First-principles data

When trigonal NbW3S7Se (space group P3m1) is calculated with optB88-vdW, the theoretical band gap is 0.0 eV. We ran DFT (PBE) on tetragonal ZrHfSi2O8 (space group I-4) (at the lattice parameters of HfZrGe2O8) and found that its theoretical band gap is 3.9 eV.